Simulation summary

r²SCAN predicts that an interfacial N dangling bond backed by two Si and one Al, with H added, in Si$_3$N$_4$ on the polar faces of Al$_{0.25}$Ga$_{0.75}$N (d = 1.1 Å into a-Si$_3$N$_4$ from the metal-polar (0001) Al$_{0.25}$Ga$_{0.75}$N interface (#1)) (remark: one site in one model; a lower structure may be missing; the defect moves or rebonds away from this site; not checked against measurements) has a H dissociation energy to an interstitial site 5.7 Å into a-Si$_3$N$_4$, E$_F$ at the Al$_{0.25}$Ga$_{0.75}$N CBM (positive if bound) of -0.83 eV.